Calculations on the neutral point defect Ga(i) in orthorhombic ordered Ga0.5Al0.5Sb (space group C222, orthorhombic) (24-atom cell, from the pure elements) with r2SCAN meta-GGA yield a ΔEf of 2.10 eV.
Calculations on the neutral point defect V(Cu) (next to 2 In and 6 Sn) in trigonal AuCuInSn3 (space group P3m1, trigonal) (36-atom cell, from the pure elements) with DFT (PBEsol) yield a ΔEf of 0.18 eV.
Calculations on the neutral point defect P(As) (next to 4 In) in orthorhombic In7GaP4As4 (space group Pmm2, orthorhombic) (32-atom cell, from the pure elements) with DFT (PBEsol) yield a ΔEf of -0.06 eV.
Calculations on a neutral O vacancy (site 4 of 4) in Ag3MnP2O8 (space group P-1) (42-atom cell, from the pure elements) with r2SCAN meta-GGA yield a ΔEf of 3.94 eV.
Calculations on the neutral point defect V(S) (site 3 of 7) in monoclinic ZrSn3S7Se (space group Pm, monoclinic) (36-atom cell, from the pure elements) with DFT-LDA (remark: doubtful: it includes the strain energy of another functional's geometry) yield a ΔEf of 1.50 eV.
Calculations on the neutral point defect Se(i) in tetragonal La2AsSe (space group P4/mmm, tetragonal) (32-atom cell, from the pure elements) with PET-OMAD-S (machine-learned potential) yield a ΔEf of 0.07 eV.
With r²SCAN+D3(BJ), we obtain for the neutral point defect v(H) (site 1 of 2) in monoclinic RbH4VO2F4 (space group C2/c, monoclinic) (24-atom cell, from the pure elements) a ΔEf of 1.11 eV.
With r2SCAN meta-GGA, we obtain for the neutral point defect H(i) in rhombohedral BaPbF6 (space group R-3m, rhombohedral) (24-atom cell, from the pure elements) a ΔEf of 0.09 eV.
With HSE06 hybrid DFT, we obtain for the neutral point defect V(La) (next to 1 Ni and 6 Pt) in orthorhombic La4Pt3Ni (space group Pmm2, orthorhombic) (32-atom cell, from the pure elements) (remark: doubtful: it includes the strain energy of another functional's geometry) a ΔEf of 3.10 eV.
Calculations on a neutral Ta vacancy (site 1 of 3) in Ta5NbW6 (space group Immm) (24-atom cell, from the pure elements) with HSE06 hybrid DFT (remark: doubtful: it includes the strain energy of another functional's geometry) yield a ΔEf of 5.55 eV.
Calculations on a neutral N interstitial in MgAu6Zn5 (space group C2/m) (24-atom cell, from the pure elements) with vdW-DF-cx (remark: doubtful: it includes the strain energy of another functional's geometry) yield a ΔEf of 1.89 eV.
With MACE-MPA-0 (machine-learned potential), we obtain for the neutral point defect H(i) in rhombohedral BiRu3O6 (space group R3, rhombohedral) (30-atom cell, from the pure elements) (remark: doubtful: it relaxed to a cell whose proportions differ from the given one's by over 8%) a ΔEf of 0.56 eV.
Calculations on the neutral point defect V(N) (site 1 of 4) in monoclinic ordered Sn1.5Si1.5N4 (space group C2, monoclinic) (28-atom cell, from the pure elements) with DFT (PBEsol) yield a ΔEf of 1.97 eV.
With r2SCAN meta-GGA, we obtain for the neutral point defect V(Zn) (14-fold site) in monoclinic Cu4Zn8Sn (space group C2/m, monoclinic) (26-atom cell, from the pure elements) a ΔEf of 0.37 eV.
Calculations on a neutral Rh-on-Mg antisite in CaMg2Rh (space group Cmcm) (32-atom cell, from the pure elements) with DFT (PBEsol) (remark: doubtful) yield a ΔEf of 0.78 eV.
With BEEF-vdW, we obtain for the neutral point defect V(S) in orthorhombic CaLaCuSSe2 (space group Cmcm, orthorhombic) (36-atom cell, from the pure elements) (remark: doubtful: it includes the strain energy of another functional's geometry) a ΔEf of 4.11 eV.
With MACE-MPA-0 (machine-learned potential), we obtain for the neutral point defect N(i) in trigonal Ti3Ta3C4Si2 (space group P-3m1, trigonal) (48-atom cell, from the pure elements) a ΔEf of -0.87 eV.
With MACE-MPA-0 (machine-learned potential), we obtain for the neutral point defect V(Al) in tetragonal Ag3Al (space group P4/mmm, tetragonal) (32-atom cell, Al-rich) a ΔEf of 0.39 eV.
Calculations on the neutral point defect C(i) in cubic Ti6PtIn (space group Pm-3, cubic) (32-atom cell, from the pure elements) with BEEF-vdW (remark: doubtful: it includes the strain energy of another functional's geometry) yield a ΔEf of 0.80 eV.
Calculations on a neutral Ni vacancy in NiBi2O6 (space group Pnnm) (36-atom cell, from the pure elements) with DFT (PBEsol) yield a ΔEf of 5.63 eV.
With r2SCAN meta-GGA, we obtain for the neutral point defect Ca(i) in trigonal Ca3STe2 (space group P-3m1, trigonal) (24-atom cell, from the pure elements) a ΔEf of 3.49 eV.
Calculations on a neutral Xe interstitial in K2CdPbO4 (space group P2/m) (32-atom cell, from the pure elements) with MS-B86bl (remark: doubtful: it includes the strain energy of another functional's geometry) yield a ΔEf of 6.79 eV.
With r²SCAN+SOC, we obtain for the neutral point defect Ti(Sb) (next to 2 Pt and 8 Ti) in tetragonal Ti10PtSb5 (space group I422, tetragonal) (32-atom cell, from the pure elements) (remark: doubtful: it includes the strain energy of another functional's geometry) a ΔEf of 0.97 eV.
With HSE06 hybrid DFT, we obtain for a neutral Au vacancy (site 2 of 5) in TaAu5 (space group Amm2) (36-atom cell, Ta-rich) (remark: doubtful: it includes the strain energy of another functional's geometry) a ΔEf of 1.17 eV.
With r2SCAN meta-GGA, we obtain for a neutral Cl-on-S antisite in Gd2SCl4 (space group C2/c) (28-atom cell, from the pure elements) (remark: doubtful: it includes the strain energy of another functional's geometry) a ΔEf of 0.50 eV.
Calculations on a neutral Mg vacancy (site 3 of 3) in Mg5RhCu4 (space group P4/mmm) (40-atom cell, from the pure elements) with DFT (PBEsol) yield a ΔEf of 2.45 eV.
With r2SCAN meta-GGA, we obtain for the neutral point defect P(i) in monoclinic La4SbP2Se (space group P2/m, monoclinic) (32-atom cell, from the pure elements) a ΔEf of 1.57 eV.
Calculations on the neutral point defect V(C) (site 1 of 4) in rhombohedral Hf6TiC7 (space group R-3m, rhombohedral) (42-atom cell, from the pure elements) with PET-OMat-S (machine-learned potential) yield a ΔEf of 0.48 eV.
Calculations on the neutral point defect Mn(Nb) in rhombohedral Nb2Mn3Pt (space group R-3m, rhombohedral) (24-atom cell, from the pure elements) with DFT (PBEsol) yield a ΔEf of 1.14 eV.
With HSE06 hybrid DFT, we obtain for the neutral point defect O(i) in hexagonal Nb4NiInC2 (space group P-6m2, hexagonal) (32-atom cell, from the pure elements) (remark: doubtful: it includes the strain energy of another functional's geometry) a ΔEf of -0.94 eV.
Calculations on the neutral point defect V(In) (site 2 of 3) in orthorhombic Sc3In5 (space group Cmmm, orthorhombic) (32-atom cell, In-rich) with r²SCAN+SOC (remark: doubtful: it includes the strain energy of another functional's geometry) yield a ΔEf of 1.62 eV.
Calculations on the neutral point defect In(Se) (site 3 of 4) in trigonal InGa3Te2Se2 (space group P3m1, trigonal) (48-atom cell, from the pure elements) with r²SCAN+D3(BJ) yield a ΔEf of 2.76 eV.